First-principles data

Crystal & Symmetry & System & Method & Surface energy [J/m2] \\
\hline
CaAl4 & I4/mmm & (100) surface, 4.3 Å film & DFT (r2SCAN) & 0.9 \\
ordered Hf₀.₈Zr₀.₂C & I4/mmm & (110) surface, slab thickness = 9.2 Å & PET-OMat-S (machine-learned potential) & 1.7 \\
Ti₃VC₂Sb₂ & P3m1 & (11-20) surface, slab thickness = 8.0 Å & DFT-PBEsol & 2.0 \\
CoAsO4 & Imma & (110) surface, 10.0 Å film & DFT (r2SCAN) & 1.1 \\